Computed values

At the PBE0 level, Zn₄S₂SeTe [I4̄2m] shows a computed energy band gap of 2.99 eV.